Computed values

An O atom (bonded to 2 Ga and 1 Zn; 3.86 Å from the defect) at an O vacancy holding one H (charge +1; as H on metal; the missing O was bonded to 1 In, 1 Ga and 1 Zn; nearest metals Zn at 1.9 Å, In at 2.2 Å, Zn at 2.7 Å, Ga at 2.9 Å and In at 3.2 Å) in low-density amorphous structure of InGaZnO$_4$ at 5.24 grams per cubic centimetre was studied in r²SCAN (remark: such values missed their lab check; a learned potential made the glass), where its ¹⁷O quadrupolar coupling constant C_Q equals 4.89 MHz and its electric field gradient asymmetry parameter equals 0.42.